DFT results

Calculations on ordered Zn0.25Mg0.75 [P63/mmc] (on the lattice of ZnPb3) with r2SCAN meta-GGA yield an average nearest-neighbor distance of 3.316 angstrom and a ⟨dNN⟩ (Mg site, 12-fold coordination) of 3.403 angstrom.
With DFT (PBEsol), we obtain for NbO6SbSn2 [Pmm2] (on the lattice of Pb2SbNbO6) an average nearest-neighbor distance of 2.036 angstrom and a ⟨dNN⟩ (Sn site, 6-fold coordination) of 2.502 angstrom.
Calculations on Ge2O6Sn [C222] (on the lattice of Ti2SnO6) with DFT (PBE) yield an average nearest-neighbor distance of 1.814 angstrom and a ⟨dNN⟩ (Ge site, 4-fold coordination) of 1.793 angstrom.
Calculations on AuCdSn2 [P-6m2] (+2.4% uniaxial strain along [11-20], other dimensions held) with DFT (PBE) yield an average nearest-neighbor distance of 2.903 angstrom, a smallest first-neighbour distance of tin of 2.889 angstrom and a longest Sn–X distance (X = first-shell neighbor) of 3.164 angstrom.
With DFT (PBE), we obtain for BiSb [P21/m] (-3% uniaxial strain along [001], other dimensions held) an average nearest-neighbor distance of 2.977 angstrom, a smallest first-neighbour distance of bismuth of 3.018 angstrom and a longest Bi–X distance (X = first-shell neighbor) of 3.482 angstrom.
With DFT (PBEsol), we obtain for IrRh2Al [P4/mmm] (on the lattice of IrCo2Al) an average nearest-neighbor distance of 2.485 angstrom and a ⟨dNN⟩ (Rh site, 12-fold coordination) of 2.561 angstrom.
Calculations on ScNbO4 (scandium orthoniobate) [Cmmm] (+3.6% shear strain between [100] and [001]) with r2SCAN meta-GGA yield an average nearest-neighbor distance of 1.993 angstrom, a smallest first-neighbour distance of niobium of 1.952 angstrom and a longest Nb–X distance (X = first-shell neighbor) of 2.021 angstrom.
Calculations on AlCoMnNi [P4mm] (+0.75% shear strain between [110] and [001]) with DFT (PBEsol) yield an average nearest-neighbor distance of 2.453 angstrom, a smallest first-neighbour distance of manganese of 2.439 angstrom and a longest Mn–X distance (X = first-shell neighbor) of 2.887 angstrom.
Calculations on NbTiN [Pmn21] (on the lattice of HfTiN) with DFT (PBE) yield an average nearest-neighbor distance of 2.155 angstrom and a ⟨dNN⟩ (Nb site, 3-fold coordination) of 2.212 angstrom.
With DFT (PBE), we obtain for ClO4Tl [F-43m] (+3% biaxial strain in the (001) plane, other dimensions held) an average nearest-neighbor distance of 1.774 angstrom, a smallest first-neighbour distance of oxygen of 1.473 angstrom and a longest O–X distance (X = first-shell neighbor) of 1.473 angstrom.
Calculations on alpha-zirconium [P63/mmc] with DFT (PBE) (remark: doubtful) yield an average nearest-neighbor distance of 3.187 angstrom and a ⟨dNN⟩ (Zr site, 12-fold coordination) of 3.205 angstrom.
Calculations on ZrSiO4 (zirconium(IV) silicate) [P21] (on the lattice of ZrTiO4) with DFT (PBEsol) yield an average nearest-neighbor distance of 1.792 angstrom and a ⟨dNN⟩ (Si site, 7-fold coordination) of 2.106 angstrom.
With DFT (PBEsol), we obtain for Ga3N4Y [Pmmm] (on the lattice of YSc3N4) an average nearest-neighbor distance of 2.223 angstrom and a ⟨dNN⟩ (Ga site, 6-fold coordination) of 2.265 angstrom.
Calculations on a 2D form of MoNbSSe3 with DFT (PBEsol) yield an average nearest-neighbor distance of 2.468 angstrom, an out-of-plane distance between the outermost atoms of 3.378 angstrom, a cell parameter a of 3.328 angstrom, a b-axis lattice constant of 5.755 angstrom and a ⟨dNN⟩ (Nb site, 6-fold coordination) of 2.529 angstrom.
With DFT (PBEsol), we obtain for HfZr3WC5 [R3m] (+3% uniaxial strain along [11-20], other dimensions held) an average nearest-neighbor distance of 2.275 angstrom, a smallest first-neighbour distance of hafnium of 2.285 angstrom and a longest Hf–X distance (X = first-shell neighbor) of 2.343 angstrom.
With PBE+D3(BJ), we obtain for ordered VSe0.5Te1.5 [P3m1] (on the lattice of Mo2SeTe3) an average nearest-neighbor distance of 2.615 angstrom and a ⟨dNN⟩ (V site, 6-fold coordination) of 2.634 angstrom.
With DFT (PBE), we obtain for ScSi2TaO8 [I-4] (on the lattice of LuSi2TaO8) an average nearest-neighbor distance of 1.750 angstrom and a ⟨dNN⟩ (Sc site, 8-fold coordination) of 2.254 angstrom.
Calculations on LaNi2P2 [I4/mmm] (+2% uniaxial strain along [110], other dimensions held) with DFT (PBE) yield an average nearest-neighbor distance of 2.480 angstrom, a smallest first-neighbour distance of lanthanum of 3.108 angstrom and a longest La–X distance (X = first-shell neighbor) of 3.160 angstrom.
Calculations on γ-NOTa (+2.25% shear strain between [001] and [010]) with DFT (PBE) yield an average nearest-neighbor distance of 1.956 angstrom, a smallest first-neighbour distance of nitrogen of 1.921 angstrom and a longest N–X distance (X = first-shell neighbor) of 2.225 angstrom.
With DFT (PBE), we obtain for PbZrO3 (lead(II) zirconate) [Amm2] (-2.4% uniaxial strain along [100], other dimensions held) an average nearest-neighbor distance of 2.091 angstrom, a smallest first-neighbour distance of lead of 2.363 angstrom and a longest Pb–X distance (X = first-shell neighbor) of 2.639 angstrom.
With DFT (PBEsol), we obtain for AlBiFe2O6 [R3] (on the lattice of TiBiFe2O6) an average nearest-neighbor distance of 1.982 angstrom and a ⟨dNN⟩ (Al site, 6-fold coordination) of 1.965 angstrom.
With DFT (PBEsol), we obtain for Co4DyFe [P-6m2] (+1% biaxial strain in the (0001) plane, other dimensions held) an average nearest-neighbor distance of 2.474 angstrom, a smallest first-neighbour distance of cobalt of 2.404 angstrom and a longest Co–X distance (X = first-shell neighbor) of 2.452 angstrom.
Calculations on AgCuNi4Sn2 [P4/mmm] (-3% biaxial strain in the (100) plane, other dimensions held) with DFT (PBE) yield an average nearest-neighbor distance of 2.539 angstrom, a smallest first-neighbour distance of nickel of 2.514 angstrom and a longest Ni–X distance (X = first-shell neighbor) of 3.249 angstrom.
Calculations on CoHf6Ni3Si6 [Cm] (+1.5% biaxial strain in the (001) plane, other dimensions held) with DFT (PBEsol) yield an average nearest-neighbor distance of 2.452 angstrom, a smallest first-neighbour distance of silicon of 2.267 angstrom and a longest Si–X distance (X = first-shell neighbor) of 2.971 angstrom.
Calculations on delta2-molybdenum mononitride (+2.25% uniaxial strain along [0001], other dimensions held) with DFT (PBEsol) yield an average nearest-neighbor distance of 2.178 angstrom, a smallest first-neighbour distance of nitrogen of 2.178 angstrom and a longest N–X distance (X = first-shell neighbor) of 2.178 angstrom.
With r2SCAN meta-GGA, we obtain for a 2D form of S3Se3Sn2Ti (+0.5% uniaxial strain along a shortest lattice vector) an average nearest-neighbor distance of 2.532 angstrom, an out-of-plane distance between the outermost atoms of 2.942 angstrom, a smallest first-neighbour distance of sulfur of 2.396 angstrom, a longest S–X distance (X = first-shell neighbor) of 2.633 angstrom and a resulting in-plane strain in the transverse direction of -0.154 %.
With DFT (PBEsol), we obtain for InFe3O6 [R3] (+3% biaxial strain in the (0001) plane, other dimensions held) an average nearest-neighbor distance of 1.987 angstrom, a smallest first-neighbour distance of iron of 1.965 angstrom and a longest Fe–X distance (X = first-shell neighbor) of 2.197 angstrom.
Calculations on ordered Cd0.5Zn0.5S [P3m1] (+4.5% biaxial strain in the (11-20) plane, other dimensions held) with DFT (PBEsol) yield an average nearest-neighbor distance of 2.450 angstrom, a smallest first-neighbour distance of zinc of 2.394 angstrom and a longest Zn–X distance (X = first-shell neighbor) of 2.489 angstrom.
With DFT (PBEsol), we obtain for CePd2Ga2 [P4/nmm] (+1.5% biaxial strain in the (110) plane, other dimensions held) an average nearest-neighbor distance of 2.648 angstrom, a smallest first-neighbour distance of palladium of 2.490 angstrom and a longest Pd–X distance (X = first-shell neighbor) of 2.555 angstrom.
Calculations on a 2D form of MoO3 (molybdic anhydride) (+2.4% biaxial strain in its plane) with DFT (PBEsol) yield an average nearest-neighbor distance of 1.765 angstrom, an out-of-plane distance between the outermost atoms of 6.119 angstrom, a smallest first-neighbour distance of molybdenum of 1.673 angstrom and a longest Mo–X distance (X = first-shell neighbor) of 2.212 angstrom.
With r2SCAN meta-GGA, we obtain for a 2D form of ordered TiS0.5Se1.5 an average nearest-neighbor distance of 2.457 angstrom, an out-of-plane distance between the outermost atoms of 3.088 angstrom, a cell parameter a of 6.098 angstrom, a b-axis lattice constant of 7.041 angstrom and a ⟨dNN⟩ (Ti site, 6-fold coordination) of 2.524 angstrom.
Calculations on ordered Hf0.5Zr0.5S2 [Pc] (on the lattice of HfTiS4) with DFT (PBE) yield an average nearest-neighbor distance of 2.498 angstrom and a ⟨dNN⟩ (Zr site, 7-fold coordination) of 2.583 angstrom.